Calculated properties

1. hexagonal AlTiSiN (P6$_{3}$mc): MS2 computed energy band gap 0.0 eV
2. tetragonal GdIr$_{2}$Ga$_{2}$ (I4/mmm): MACE-MPA-0 (machine-learned potential) elastic stiffness constant C$_{44}$ 45.39 GPa, ν (Hill average) 0.327, longitudinal wave velocity of the polycrystalline aggregate 3.972 km s⁻¹, transverse elastic wave velocity in the polycrystal 2.013 km s⁻¹, Debye temperature derived from elastic moduli 255.2 K
3. tetragonal NbPt$_{2}$Al (P4/mmm): SevenNet-0 (machine-learned potential) (remark: without LO-TO splitting) maximum zone-center phonon frequency (no LO-TO splitting) 211 cm-1
4. cubic MnPd$_{2}$In (Fm$\bar{3}$m), (001) biaxial strain, ε$_{∥}$ = +1.5%, ε$_{⊥}$ = 0: GGA-PBEsol total magnetic moment per atom 1.1 μ_B/atom